DFT results

PBEsol on HSE06 geometries gives a Sc substitutional on Sn (ScSn) in cassiterite (O2Sn) (charge 0, spin 1/2, about Cs symmetry, nucleus: Sn with 6 O at 2.00 to 2.16 Å, 2.16 Å from the atom with the most spin) (remark: the isotropic part lacks core polarization) an isotropic ¹¹⁹Sn hyperfine coupling a of 132 MHz and an axial ¹¹⁹Sn hyperfine coupling b (A∥ = a + 2b) of 2.82 MHz. RPBE at r²SCAN's lattice gives an Ag substitutional on Cd paired with a P substitutional on Te (AgCd–PTe) in sphalerite-type CdTe (charge -1, C3v symmetry, local vibrational mode: the highest of 2, 2-fold degenerate) a harmonic wavenumber (64-site cell, one k-point) of 296 cm-1. DFT (r2SCAN) gives IrO2 (space group P4_2/mnm, No. 136) (rutile-type structure, shear on (010) along [001], other stresses relaxed) (remark: run without spin, though a magnetic state lies lower at the highest stress) a lowest phonon frequency (over a small supercell's wavevectors without the translations, negative if imaginary, at 38.5% shear strain) of 2.38 THz. DFT (r2SCAN) predicts that an O atom (bonded to 4 In; 3.02 Å from the defect) at an O vacancy with one H 2.6 Å away (charge -1; as H on metal; the missing O was bonded to 4 In; the metals nearest to the vacant site are In at 1.8 Å, In at 2.1 Å, In at 2.3 Å, In at 3.0 Å and In at 3.9 Å) in In2O3 with an amorphous structure (remark: not checked against measurements; a learned potential made the glass; it may ionize in a larger cell; metals trap two of the electrons, and in HSE06 such forms are almost never as stable as charge +1; without the cell's charged background, about 0.2 eV higher per unit of positive charge; with the core hole its sign may differ) has an initial-state O 1s binding-energy shift (relative to its element's mean in the defect-free film) of 0.48 eV and an initial-state O 1s binding-energy shift (relative to the same atom without the defect) of 0.02 eV.